Simulation summary

Compound, System, Functional, Remark, N_s↑ − N_s↓ in the atom's PAW sphere [electrons], Spin-up minus spin-down p occupancy of the atom's PAW sphere [electrons], d-projected spin population within the atomic PAW sphere [electrons]
amorphous In-Ga-Zn-O (In:Ga:Zn = 2:3:1), "Ga atom (neighbours O at 1.81, 1.85 and 1.92 Å; nearest metal Zn at 3.00 Å; 2.37 Å from the defect) with the most spin in its sphere at an O vacancy holding one H (charge 0; as H on metal; the missing O was bonded to 1 In and 2 Ga; nearest metals Ga at 1.7 Å, In at 2.2 Å, Ga at 2.4 Å, Ga at 3.4 Å and Ga at 3.8 Å)", HSE06 on r²SCAN geometries, a learned potential made the glass; this form is never the stable one in HSE06, 0.089, 0.099, 0.013